First-principles data

At the PBEsol level, Ge substituting for Sb in LaSn2Sb (P4/mmm) (1 in 8) shows a density of states within about 0.4 eV of the Fermi level of 0.619 states/eV per atom.
According to HSE06, a neutral C interstitial in Mg14NiSn (P-6m2) (32-atom cell) (remark: doubtful: the cells may differ in a second way, such as a distortion that only some of them made, so their differences needn't come from the stated change) has a density of states within about 0.4 eV of the Fermi level of 0.303 states/eV per atom.
According to r2SCAN, the point defect v_Pt^× in La2YPt2 (P4/mbm) (30-atom supercell) has a density of states within about 0.4 eV of the Fermi level of 0.955 states/eV per atom.
At the PBEsol level, Sn substituting for Ga in InGa2 (Fd-3m) (1 in 16) (remark: doubtful) shows a density of states within about 0.4 eV of the Fermi level of 0.444 states/eV per atom.
According to r2SCAN, ordered W0.5Mo0.5Al5 (P312) has a density of states within about 0.4 eV of the Fermi level of 0.179 states/eV per atom.
According to HSE06, the point defect v_Rh^× (site 2 of 4) in Ca2ScRh7P3 (I-4m2) (26-atom supercell) has a density of states within about 0.4 eV of the Fermi level of 0.449 states/eV per atom.
According to r2SCAN+SOC, the point defect Mo_Nb in NbAsTe (C2/m) (1/10 substitution) has a density of states within about 0.4 eV of the Fermi level of 0.603 states/eV per atom.
According to HSE12s, the point defect Li_i^× in ordered InP0.875As0.125 (Pmmm) (32-atom supercell) has a density of states within about 0.4 eV of the Fermi level of 0.331 states/eV per atom.
According to SOGGA11, CaAu10Ag2 (P-1) (remark: doubtful) has a density of states within about 0.4 eV of the Fermi level of 0.255 states/eV per atom.
At the PBEsol level, the point defect Nb_Ti in C11b Ti2Pd (1/18 substitution) shows a density of states within about 0.4 eV of the Fermi level of 0.799 states/eV per atom.
According to r2SCAN, the point defect C_P in V5P3 (P63/mcm) (1/12 substitution) has a density of states within about 0.4 eV of the Fermi level of 0.794 states/eV per atom.
At the HSE06 level, Ag4Cu5 (P3m1) shows a density of states within about 0.4 eV of the Fermi level of 0.236 states/eV per atom.